Calculated properties

CdHg3Te4 (P-43m) / HSE06 (remark: doubtful: it includes the strain energy of another functional's geometry) / energy of mixing from CdTe and HgTe in the F-43m structure: 6.131 meV/atom